Calculated properties

gas-phase dissociation AsH2(OSiMe3)⁺ → AsH(OSiMe3) + H⁺
functional: ωB97M-V//ωB97X-D3(BJ)
remark: not checked against measurements
dissociation energy at 0 K: 7.55 eV

gas-phase dissociation InCl3(OMe2)⁻ → InCl2(OMe2) + Cl⁻
functional: ωB97M-V//ωB97X-D3(BJ)
remark: not checked against measurements
dissociation energy at 0 K: 1.93 eV

gas-phase dissociation W(tBu)F5⁻ → WF5 + tBu⁻
functional: ωB97M-V//ωB97X-D3(BJ)
remark: not checked against measurements
dissociation energy at 0 K: 4.70 eV

Cl⁻ formation from gas-phase Si(CF3)Cl2⁻ by neutral loss of Si(CF3)Cl
functional: ωB97M-V//ωB97X-D3(BJ)
remark: not checked against measurements
dissociation energy at 0 K: 2.69 eV

gas-phase dissociation HfCp2(OMe)⁺ → HfCp(OMe)⁺ + Cp
functional: ωB97M-V//ωB97X-D3(BJ)
remark: not checked against measurements
dissociation energy at 0 K: 4.90 eV

gas-phase dissociation HfCp2Cl2⁻ → HfCpCl2 + Cp⁻
functional: ωB97M-V//ωB97X-D3(BJ)
remark: not checked against measurements
dissociation energy at 0 K: 2.82 eV

unimolecular decomposition GeFBr⁻ → F + GeBr⁻ in vacuum
functional: ωB97M-V//ωB97X-D3(BJ)
remark: not checked against measurements
dissociation energy at 0 K: 5.27 eV

gas-phase dissociation GaCl2(StBu)⁻ → GaCl(StBu)⁻ + Cl
functional: ωB97M-V//ωB97X-D3(BJ)
remark: not checked against measurements
dissociation energy at 0 K: 3.07 eV

the gas-phase dissociation SeMe(NCO)⁻ → Se(NCO) + CH3⁻
functional: ωB97M-V//ωB97X-D3(BJ)
remark: not checked against measurements
dissociation energy at 0 K: 3.83 eV

O⁻ formation from gas-phase MoOCl4⁻ by neutral loss of MoCl4
functional: ωB97M-V//ωB97X-D3(BJ)
remark: not checked against measurements; unsure, as CCSD(T) disagrees
dissociation energy at 0 K: 7.51 eV

gas-phase dissociation Hf(NEtMe)2⁺ (rearranged) → Hf(NEtMe)⁺ + NEtMe
functional: ωB97M-V//ωB97X-D3(BJ)
remark: not checked against measurements
dissociation energy at 0 K: 4.27 eV

bond scission of SiN⁺ in vacuum leading to separated Si⁺ and N, parent molecule: silicon mononitride
functional: ωB97M-V//ωB97X-D3(BJ)
remark: not checked against measurements
dissociation energy at 0 K: 2.73 eV